Computed values

Compound; Symmetry; Functional; Result
TiWO5; Amm2, orthorhombic; DFT-PBEsol; cell volume per atom 12.9 Å3/atom
antifluorite Rb2S; Fm-3m; DFT (LDA); "isotropic shear modulus μ (Hill approximation) 8.73 GPa; E_Hill 23.33 GPa; elastic tensor component C11 39.26 GPa; elastic tensor component C12 15.86 GPa; elastic tensor component C44 7.17 GPa"